Calculated properties

LiFeN [Pmn2$_{1}$, orthorhombic]
functional: r2SCAN meta-GGA
remark: doubtful: it includes the strain energy of another functional's geometry
formation energy from the elements: -0.28 eV/atom